DFT results

We ran r²SCAN on L12 TiPt3 (space group Pm-3m) (+2.4% biaxial strain in (001), no Poisson relaxation) and found that its N(E) within ~0.2 eV of EF is 0.372 states/eV per atom, its Fermi velocity averaged over the Fermi surface is 2.740 10⁵ m/s, its energy difference ΔE with respect to the unstrained lattice is 28.37 meV atom⁻¹ and its ⟨σ∥⟩ (tension positive) is 12.01 GPa.

We ran MACE-MPA-0 (machine-learned potential) on orthorhombic Ti2SO (space group Imm2) (uniaxial strain ε = -2% along [100]) and found that its volume per atom is 13.4 A^3/atom.

When rhombohedral Co3NiSi4 (space group R3) (P = 6 GPa) is calculated with GGA-PBEsol, the volume per atom is 10.4 A^3/atom.

When monoclinic Li4NiPdAs4 (space group C2/m) (under biaxial strain of +1% in the (001) plane) is calculated with GGA-PBEsol, the N(E) within ~0.2 eV of EF is 0.199 states/eV per atom, the energy difference ΔE with respect to the unstrained lattice is 1.110 meV atom⁻¹ and the ⟨σ∥⟩ (tension positive) is 1.140 GPa.